| formula | symmetry | case | functional | remark | surface formation energy [J m-2] |
|---|---|---|---|---|---|
| (112̄0)-oriented Cd₃S₂Te surface | P3m1 | 6.4 Å film | GGA-PBEsol | - | 0.33 |
| (101)-oriented ordered Sn₀.₅Ge₀.₅Se₂ surface | P4̄2c | 10.1 Å film | HSE | - | 0.16 |
| (100)-oriented AlZrTaO₆ surface | P4₂nm | 4.7 Å film | MS0 | doubtful: it includes the strain energy of another functional's geometry | 1.11 |
| (100)-oriented Ba₂Cu₂O₃ surface | C2/m | 6.5 Å film | HSE | - | 0.51 |
| Mo2CrRuN4 | P3m1 | (11-20) surface, 7.0 Å film | MS-B86bl | doubtful: it includes the strain energy of another functional's geometry | 1.92 |
| (100)-oriented Ca₂Pd₆Sb surface | C2/m | 14.2 Å film | r²SCAN | - | 1.18 |
| (101)-oriented TiTaSi surface | P4/nmm | 9.6 Å film | HSE | doubtful: it includes the strain energy of another functional's geometry | 2.94 |
| Ni2AuCu8 | C2/m | (001) surface, 16.5 Å film | MACE-MPA-0 (machine-learned potential) | - | 1.90 |
| (110)-oriented Ti₃FeIr₂ surface | P4/mmm | 8.2 Å film | r2SCAN+rVV10 | doubtful | 2.44 |
| BeZnSe2 | Pmc21 | (010) surface, 19.8 Å film | r²SCAN | - | 0.47 |
| (101̄0)-oriented GaAl₂P₃ surface | P31m | 17.3 Å film | GGA-PBEsol | - | 0.84 |
| (001)-oriented beta-lithium alanate surface | - | 13.0 Å film | PET-OMAD-S (machine-learned potential) | - | 0.23 |